r2SCAN run on Si dangling bond (backed by two Ge and one Si) with added Br near the interface of HfO2/SiO2 on Si0.75Ge0.25(001) strained to Si, 0.6 Å into the Si0.75Ge0.25 from interface 4, the lower (001) face of Si0.75Ge0.25 against SiO2 (remark: one site in one model; the site was built around H, so may be tight; a lower structure may be missing; not checked against measurements) finished: energy released on binding a free Br atom, with the defect in charge state 0 both before and after = 2.43 eV, E_bind(Br) (relative to the isolated atom, ε_F at the VBM of Si0.75Ge0.25, positive if exothermic) = 2.43 eV, Br binding energy E_b (free-atom reference, positive if bound, E_F at Si0.75Ge0.25 midgap) = 2.42 eV, Br removal energy referenced to the free atom at E_F = E_v + E_g of Si0.75Ge0.25 (positive if bound) = 2.14 eV